First-principles data

Task: estimate the DFT-PBE result for the (010) surface of ZnWO4 [P2/c] (11.6 Å film).
Answer: E_vac − E_CBM 4.21 eV

Task: estimate the DFT-PBEsol result for the (11-20) surface of In2PAs [R3m] (6.3 Å film).
Answer: E_vac − E_CBM 4.61 eV